Calculated properties

According to r²SCAN, Fe5Co3 (P4/mbm) has a total magnetic moment per atom of 2.40 μB/atom.
At the r²SCAN+rVV10 level, CoSiTe4 (P21) shows a volume per atom of 26.5 Å³/atom.
According to r²SCAN+U, HfFeNiO5 (Cc) has a D_calc of 7.00 g/cm³ and a signed distance to the hull of all other phases (positive above) of 163 meV atom⁻¹.
According to r²SCAN+rVV10, Ge2MoO7 (I212121) has a volume per atom of 14.7 Å³/atom.
According to r²SCAN, B2As (C2/m) has a D_calc of 4.07 g/cm³, a signed distance to the hull of all other phases (positive above) of 11 meV atom⁻¹ and a crystal binding energy relative to isolated atoms of 5.24 eV per atom.
According to r²SCAN, BaHfAg4 (P6/mmm) has a volume per atom of 24.4 Å³/atom.
At the r²SCAN level, Mn2Pd2B (P4/mmm) shows a theoretical E_g of 0.00 eV.
According to r²SCAN, InYN2 (Pnma) has a total magnetic moment per atom of 0.00 μB/atom.
At the r²SCAN+U level, Cr2NiGeO6 (R3) shows a critical strain at the ideal tensile strength of 17 % and an ideal tensile strength in the [001] direction of 44.2 GPa.
According to r²SCAN+U+rVV10, InCoTeO5 (P21/m) has a volume per atom of 12.7 Å³/atom.
According to r²SCAN, Fe3MnSi4 (R3) has a volume per atom of 11.1 Å³/atom.
At the r²SCAN level, Mg3Rh2H12 (P-3) shows an average E_des (full H2 desorption) of 0.55 eV per molecule and a theoretical weight loss on complete H2 release of 4.16 %.
At the PET-MAD, harmonic, on a structure that the potential relaxed and DFT didn't level, Al2Sr2O5 (Cc) shows a lowest Γ-point optical phonon frequency from a machine-learned potential (negative if imaginary) of 81 cm-1, an ω_max(Γ) (MLIP, no LO-TO splitting) of 903 cm-1, a lowest cell-doubling zone-boundary phonon frequency (MLIP, imaginary modes shown as negative) of 64 cm-1, a most negative phonon frequency (MLIP, 0 if no imaginary modes) of 0 cm-1, a highest phonon frequency from a machine-learned interatomic potential of 939 cm-1 and a first moment of the normalised phonon DOS from a machine-learned potential of 378 cm-1.
At the r²SCAN level, GaSc2B2 (Pmmm) shows a ΔE_f of -0.79 eV per atom.
According to r²SCAN, Mn2Si3O8 (P2221) has a shear modulus of 31 GPa and an E of 78 GPa.
According to r²SCAN, Ti2BaSb2(001) surface (I4/mmm) has a workfunction of 1.37 eV.
According to r²SCAN, the (311) surface of NiP (Cmc21) (no spin) has a surface formation energy of 1.10 J/m^2.
At the r²SCAN level, ScCa2S3(10-13) surface (P-3m1) shows a surface formation energy of 0.76 J/m^2.
At the r²SCAN level, FeYGeSi(150) surface (Cmcm) shows a workfunction of 4.04 eV.
At the r²SCAN level, Mn2RhGe (I-4m2) shows a D_calc of 8.49 g/cm³, a signed distance to the hull of all other phases (positive above) of 22 meV atom⁻¹, a crystal binding energy relative to isolated atoms of 4.34 eV per atom and a D(E_F) of 0.41 per eV per atom.
According to r²SCAN, BaMnSc2S5 (Cmcm) has a volume per atom of 23.8 Å³/atom.
According to r²SCAN, Mn3As (Pm-3n) has a total magnetic moment per atom of 0.84 μB/atom.
At the r²SCAN+rVV10 level, GaZnSi2P4 (C2) shows a theoretical E_g of 1.22 eV.
According to G0W0 with the Bethe-Salpeter equation (from r²SCAN), VK3O4 (I-42m) (remark: estimated for the indirect exciton, with the direct one at 3.94 eV) has a theoretical E_g^opt (G0W0+BSE) of 3.72 eV.
According to r²SCAN, IrFe3Ca2Si4 (P1) has a shear modulus of 68 GPa and an E of 168 GPa.
According to GGA-PBEsol, Sc2Fe3Si (P63/mmc) (remark: the magnetic order is undecided) has a total magnetic moment per atom of 0.00 μB/atom.
According to GGA-PBEsol, the (211) surface of Ca4MgPdSi2 (I4/mcm) has a workfunction of 2.59 eV.
According to PBEsol+DMFT at 600 K with a fixed double counting, paramagnetic, Zn2Ru4Fe2Mo2TiSb (I4/mmm) (double counting: fixed, bands: pbesol, kelvin: 600) has a theoretical paramagnetic-phase band gap from dynamical mean-field theory of 0.0 eV, a DMFT mass renormalization of 1.65, an electronic specific heat coefficient γ per formula unit from dynamical mean-field theory of 25.9 mJ/(mol K²), a DMFT long-time local moment along one axis in the paramagnetic state, maximum over sites of 0.56 μ_B and a largest DMFT instantaneous on-site magnetic moment (z component) of 1.86 μ_B.
At the r²SCAN level, Rh2CaO4 (Pnma) shows a ΔE_f of -1.64 eV per atom.
According to PBEsol+DMFT at 600 K with a fixed double counting, paramagnetic, MnSi2 (Cmce) (double counting: fixed, bands: pbesol, kelvin: 600) has a theoretical paramagnetic-phase band gap from dynamical mean-field theory of 0.0 eV, a DMFT mass renormalization of 2.81, an electronic specific heat coefficient γ per formula unit from dynamical mean-field theory of 24.2 mJ/(mol K²), a DMFT long-time local moment along one axis in the paramagnetic state, maximum over sites of 1.07 μ_B and a largest DMFT instantaneous on-site magnetic moment (z component) of 2.04 μ_B.
According to r²SCAN, Zn3BN3 (R-3) has a ΔE_f of -0.36 eV per atom.
According to r²SCAN+DMFT at 600 K, paramagnetic, V2MgSe3 (P63/mcm) (double counting: following, bands: r2scan, kelvin: 600) has a theoretical energy gap of the paramagnetic state from dynamical mean-field theory of 1.6 eV, a DMFT long-time local moment along one axis in the paramagnetic state, maximum over sites of 2.92 μ_B and a largest DMFT instantaneous on-site magnetic moment (z component) of 3.04 μ_B.